band alignment (HSE06, as a correction to r2SCAN+rVV10) predicts that the (100) surface of MgHg$_4$Te$_5$ (I$\bar{4}$m2) (against: water) has a margin for making hydrogen at pH 7 by HSE06 of -0.70 eV, a margin for making oxygen at pH 7 by HSE06 of 0.07 eV and a limiting margin for splitting neutral water by HSE06 of -0.70 eV.
band alignment (HSE06, as a correction to r2SCAN+rVV10) gives the (001) surface of CsMg$_4$P$_3$ (P4/mmm) (atoms: as cut, against: water) a margin for making hydrogen at pH 7 by HSE06 of 4.13 eV, a margin for making oxygen at pH 7 by HSE06 of -3.33 eV and a limiting margin for splitting neutral water by HSE06 of -3.33 eV.
band alignment (HSE06, as a correction to r2SCAN+rVV10) predicts that the (100) surface of Bi$_2$S$_3$ (Pnma) has a margin for making hydrogen at pH 7 by HSE06 of -0.12 eV, a margin for making oxygen at pH 7 by HSE06 of 0.75 eV and a limiting margin for splitting neutral water by HSE06 at the most stable face of -0.12 eV.
band alignment (HSE06, as a correction to r2SCAN+rVV10) predicts that the (010) surface of AgMgGaTe$_3$ (Cm) has a margin for making hydrogen at pH 7 by HSE06 of -0.02 eV, a margin for making oxygen at pH 7 by HSE06 of -0.06 eV and a limiting margin for splitting neutral water by HSE06 at the most stable face of -0.06 eV.
band alignment (HSE06, as a correction to r2SCAN+rVV10) gives the (010) surface of alpha-Bi2O3 (P21/c) a margin for making hydrogen at pH 7 by HSE06 of 1.82 eV, a margin for making oxygen at pH 7 by HSE06 of 0.27 eV and a limiting margin for splitting neutral water by HSE06 at the most stable face of 0.27 eV.
band alignment (HSE06, as a correction to r2SCAN+rVV10) gives the (0001) surface of Cd$_3$PCl$_3$ (P$\bar{3}$m1) (atoms: as cut, against: water) (remark: from the mean of two faces 1.1 eV apart) a margin for making hydrogen at pH 7 by HSE06 of -0.46 eV, a margin for making oxygen at pH 7 by HSE06 of 2.15 eV and a limiting margin for splitting neutral water by HSE06 of -0.46 eV.
band alignment (HSE06, as a correction to r2SCAN+rVV10) gives the (100) surface of PdAsSe (Pbcn) a margin for making hydrogen at pH 7 by HSE06 of -0.68 eV, a margin for making oxygen at pH 7 by HSE06 of 0.56 eV and a limiting margin for splitting neutral water by HSE06 at the most stable face of -0.68 eV.
band alignment (HSE06, as a correction to r2SCAN+rVV10) predicts that the (100) surface of Cu$_2$BeSnTe$_4$ (I$\bar{4}$) (remark: a learned potential puts a cut that couldn't be used 0.11 J/m² lower) has a margin for making hydrogen at pH 7 by HSE06 of -0.55 eV, a margin for making oxygen at pH 7 by HSE06 of 0.08 eV and a limiting margin for splitting neutral water by HSE06 at the most stable face of -0.55 eV.
band alignment (HSE06, as a correction to r2SCAN+rVV10) predicts that the (111) surface of Cu$_2$CdSiTeS$_3$ (Cm) (remark: a learned potential puts a cut that couldn't be used 0.12 J/m² lower) has a margin for making hydrogen at pH 7 by HSE06 of 0.06 eV, a margin for making oxygen at pH 7 by HSE06 of 0.45 eV and a limiting margin for splitting neutral water by HSE06 at the most stable face of 0.06 eV.
band alignment (HSE06, as a correction to r2SCAN+rVV10) predicts that the (130) surface of Ag$_2$ZnGeTe$_3$S (Cm) (against: water) has a margin for making hydrogen at pH 7 by HSE06 of -0.35 eV, a margin for making oxygen at pH 7 by HSE06 of -0.28 eV and a limiting margin for splitting neutral water by HSE06 of -0.35 eV.
band alignment (HSE06, as a correction to r2SCAN+rVV10) predicts that the (110) surface of AgAlTe2 (I-42d) has a margin for making hydrogen at pH 7 by HSE06 of 0.48 eV, a margin for making oxygen at pH 7 by HSE06 of 0.41 eV and a limiting margin for splitting neutral water by HSE06 at the most stable face of 0.41 eV.
band alignment (HSE06, as a correction to r2SCAN+rVV10) gives the (110) surface of CdAs$_2$ (I4$_1$22) (remark: about 0.7 eV less on a face of like energy) a margin for making hydrogen at pH 7 by HSE06 of 0.45 eV.
band alignment (HSE06, as a correction to r2SCAN+rVV10) gives the (001) surface of CuGa$_2$AsTe$_2$ (I$\bar{4}$m2) a margin for making hydrogen at pH 7 by HSE06 of 0.41 eV, a margin for making oxygen at pH 7 by HSE06 of -0.54 eV and a limiting margin for splitting neutral water by HSE06 at the most stable face of -0.54 eV.
band alignment (HSE06, as a correction to r2SCAN+rVV10) gives the (100) surface of cubic BaZrO$_3$ (Pm$\bar{3}$m) (remark: from the mean of two faces 1.6 eV apart) a margin for making hydrogen at pH 7 by HSE06 of 3.30 eV, a margin for making oxygen at pH 7 by HSE06 of 0.18 eV and a limiting margin for splitting neutral water by HSE06 at the most stable face of 0.18 eV.
band alignment (HSE06, as a correction to r2SCAN+rVV10) gives the (11$\bar{2}$0) surface of Zn$_2$InSbO$_6$ (R3) (against: water) a margin for making hydrogen at pH 7 by HSE06 of -1.26 eV, a margin for making oxygen at pH 7 by HSE06 of 3.18 eV and a limiting margin for splitting neutral water by HSE06 of -1.26 eV.
band alignment (HSE06, as a correction to r2SCAN+rVV10) predicts that the (100) surface of Y$_2$CdS$_4$ thiospinel has a margin for making hydrogen at pH 7 by HSE06 of -0.16 eV, a margin for making oxygen at pH 7 by HSE06 of 1.03 eV and a limiting margin for splitting neutral water by HSE06 at the most stable face of -0.16 eV.